Computed values

| Compound | Symmetry | Case | Method | Result |
|---|---|---|---|---|
| trigonal Au3 Pd1 Sn1 | P3m1, no. 156 | -0.75% (0001) biaxial strain | PET-OMAD-S (machine-learned potential) | volume 19.0 Å³ per atom |
| monoclinic Cu1 F7 Pb1 V1 | C2, no. 5 | - | DFT (r2SCAN) | largest spin moment on one atom 1.830 μB |